DFT results

Task: estimate the HSE06 result for the (100) surface of Nb2Ir2In (P4/mbm) (11.5 Å film).
Answer: computed band gap 0.00 eV

Task: estimate the GGA-PBEsol result for a film, in (100) orientation, of palladium gold tin antimonide (PdAuSn6Sb2) (≈12-Å-thick layer with the outermost Sn substituted by Pb, indices in the ordered crystal's lattice basis).
Answer: average nearest-neighbor distance 2.817 angstrom, thickness excluding van der Waals radii 9.296 angstrom and distance from a substituted site to the nearest host atom in the film 2.913 angstrom

Q: What does r²SCAN give for AlAsIn5P3Sb2 (Pm, #6)?
A: The density is 4.961 g/cm³, the average nearest-neighbor distance is 2.554 angstrom, the lattice constant a is 7.463 angstrom, the unit-cell edge length b is 4.310 angstrom, the c-axis length is 10.54 angstrom and the angle β between the conventional lattice vectors a and c is 90.00 deg.

Task: estimate the PET-OMat-S (machine-learned potential) result for the (1 0 0) surface plane of WCoNi2 intermetallic (I4/mmm, #139) (d_slab = 3.5 Å).
Answer: γ_surf 2.66 J m-2

Task: estimate the MACE-MPA-0 (machine-learned potential) result for a neutral vacant Sn site (Va_Sn) in zinc tin selenide (Zn2SnSe4) (I-42m, #121) (relative to the pure elements, supercell of 35 atoms).
Answer: formation energy E_f 2.22 eV

Q: What does v2-sregTM give for the (101) surface of RuPt5 (P4/mmm) (8.0 Å film)?
A: The density of electronic states g(E) within roughly 0.2 eV on either side of the Fermi level is 1.474 states/eV per atom.

Q: What does GGA-PBEsol give for Mo incorporated on the Mn sublattice (Mo_Mn) in Mn2Ga5 intermetallic (P4/mbm, #127) (1/12 substitution)?
A: The ΔE_sub is 0.13 eV.

Q: What does HSE06 give for RhPt2Al4 intermetallic (C2/m, #12)?
A: The computed band gap is 0.00 eV.